First-principles data

With r²SCAN, we obtain for CaMg30HfO32 (P4/mmm, No. 123) an E_f of -2.89 eV/atom.

With r2SCAN+rVV10, we obtain for C9H13Cl2NO2 (P21, No. 4) an E_f of -0.27 eV/atom.